Calculated properties

Formula  Case  Theory  Remark  F 1s binding energy minus that of F bonded to Mo in gaseous MoF6 [eV]
OH-terminated m-HfO2(001) (7.6 bridging OH nm⁻²)  F atom (bonded to 2 Hf of the surface) of reacted MoF6 (split into F5MoO (with O from the slab, on Hf) and F (on Hf)), at a coverage of 0.95/nm²  PBEsol ΔSCF on r2SCAN+rVV10 geometries  not checked against measurements; other products may be lower  -2.57